At the PBEsol level, the Y-Mn-Sn compound Y6MnSn2 in P-62m, #189 shows a K_0 of 57 GPa.
At the HSE06 level, Zr2InGa2 in P4/mbm shows a K_0 of 115 GPa.
At the PET-OMat-S (machine-learned potential) level, SnGe4Si in I-4m2 shows a K_0 of 54 GPa.
According to rev-vdW-DF2, Sb2Te2Se3 in C2/m has a K_0 of 16 GPa.
At the PBEsol level, BaCaAu2As2 (barium calcium gold arsenide) in P-3m1, #164 shows a K_0 of 65 GPa.
At the PBEsol level, YPd4Sb2 (yttrium palladium antimonide) in P42/mnm, #136 shows a K_0 of 137 GPa.
According to SevenNet-l3i5 (machine-learned potential), HgTl2PbBr4 in C2/m (remark: doubtful: it relaxed to a cell whose proportions differ from the given one's by over 8%) has a K_0 of 5 GPa.
At the PET-MAD-S 1.6+D3(BJ) (machine-learned potential) level, Fr2KYBr6 (francium potassium yttrium bromide) in Fm-3m, #225 shows a K_0 of 14 GPa.
At the PBEsol level, Sr2AuN (strontium gold nitride) in R-3m, #166 shows a K_0 of 49 GPa.
According to MACE-MPA-0 (machine-learned potential), the Y-Ni-In compound YNi2In in R-3m, #166 has a K_0 of 63 GPa.
At the MACE-MPA-0 (machine-learned potential) level, Fe8Si7Ge in R3, #146 shows a K_0 of 178 GPa.
According to r²SCAN, Mg2Pt5P2 (magnesium platinum phosphide) in P4/mmm, #123 has a K_0 of 178 GPa.
According to SevenNet-l3i5 (machine-learned potential), Nb12Ga6BC5 in P-31m, #162 has a K_0 of 171 GPa.
According to PBEsol, MgFe3C in Pm-3m has a K_0 of 214 GPa.
According to PBEsol, CoRuP2 (cobalt ruthenium phosphide) in P21/m, #11 has a K_0 of 226 GPa.
At the PBEsol level, CsKNa2SeTe in P4mm shows a K_0 of 18 GPa.
At the PBEsol level, CaAg2TeSe4 in Imma shows a K_0 of 66 GPa.
At the HSE06+D3 level, InCl3 in C2/m shows a K_0 of 13 GPa.
According to PET-OMat-S+D3(BJ) (machine-learned potential), ZrPt4S5Se5 in Cm, #8 (remark: doubtful: it relaxed to a cell whose proportions differ from the given one's by over 8%) has a K_0 of 52 GPa.
At the PBEsol level, RbCrSe2 (rubidium chromium selenide) in R-3m, #166 shows a K_0 of 49 GPa.
At the MACE-MPA-0 (machine-learned potential) level, the La-Y-Ni compound LaYNi7 in R3m, #160 shows a K_0 of 123 GPa.
According to GFN1-xTB (tight binding), B1 gallium arsenide has a K_0 of 70 GPa. Experiment gives GaAs (cubic, F-43m) a bulk modulus of 75 GPa.
At the PBEsol level, Ca2Pd6Sn in P-3m1 shows a K_0 of 112 GPa.
At the PBEsol level, RbLiTe (rubidium lithium telluride) in P4/nmm, #129 shows a K_0 of 20 GPa.
According to PET-OMAD-S (machine-learned potential), BaCaZn2Ge2 (barium calcium zinc germanide) in P-3m1, #164 has a K_0 of 46 GPa.
According to PBEsol, La3RhAl3Ge2 (lanthanum rhodium aluminum germanide) in P-62m, #189 has a K_0 of 83 GPa.
At the PET-OMat-S (machine-learned potential) level, the Zr-Zn compound Zr2Zn3 in Fdd2, #43 shows a K_0 of 102 GPa.
According to PBEsol, the Sr-Ag-Al compound Sr2AgAl in P21/m, #11 has a K_0 of 30 GPa.
According to PET-MAD-S 1.6 (machine-learned potential), the Ta-W-Nb-Mo compound Ta2W6NbMo in Amm2, #38 has a K_0 of 199 GPa.
At the PBEsol level, Hf6Zn4InPb in I4/mmm shows a K_0 of 111 GPa.
According to PET-OMat-S (machine-learned potential), KHSe3 in P-1, #2 (remark: doubtful: it relaxed to a cell whose proportions differ from the given one's by over 8%) has a K_0 of 6 GPa.
At the PBEsol level, the La-Cu-Zn-Al compound La2CuZn4Al3 in P-4m2, #115 shows a K_0 of 81 GPa.